Computed values

We ran r²SCAN on Mn5B2Ge (space group I4/mcm, no. 140) and found that its formation energy from the elements is -0.27 eV/atom.
When InNaSe2 (space group R-3m, no. 166) is calculated with LAK (remark: doubtful: it includes the strain energy of another functional's geometry), the formation energy from the elements is -0.99 eV/atom.
When Co3PtCu8Al2 (space group Pm) is calculated with PBEsol, the formation energy from the elements is -0.02 eV/atom.
We ran SCAN+rVV10 on Zn3Hg2Se5 (space group Imm2, no. 44) (remark: doubtful: it includes the strain energy of another functional's geometry) and found that its formation energy from the elements is -0.51 eV/atom.
We ran PBEsol on NiHf4Ge (space group I422, no. 97) and found that its formation energy from the elements is -0.49 eV/atom.
We ran r²SCAN on Al5Rh4Ru (space group P4/mmm, no. 123) and found that its formation energy from the elements is -1.11 eV/atom.
When RuCoNiSi2 (space group Pmma, no. 51) is calculated with MACE-MPA-0 (machine-learned potential), the formation energy from the elements is -0.37 eV/atom.
When Zn2IrTi (space group F-43m, no. 216) is calculated with optPBE-vdW (remark: doubtful: it includes the strain energy of another functional's geometry), the formation energy from the elements is -0.40 eV/atom.
When Al8Pt3Ru5 (space group Pm-3m, no. 221) is calculated with HSE06 (remark: doubtful: it includes the strain energy of another functional's geometry), the formation energy from the elements is -1.12 eV/atom.
When BiRh2PS2 (space group P2_1, no. 4) is calculated with WC (remark: doubtful: it includes the strain energy of another functional's geometry), the formation energy from the elements is -0.54 eV/atom.
When In6Pt4Ba (space group I-42m, no. 121) is calculated with PET-OMat-S (machine-learned potential), the formation energy from the elements is -0.56 eV/atom.
We ran MACE-MPA-0+D3(BJ) (machine-learned potential) on SnGeSe4 (space group C2/c, no. 15) and found that its formation energy from the elements is -0.30 eV/atom.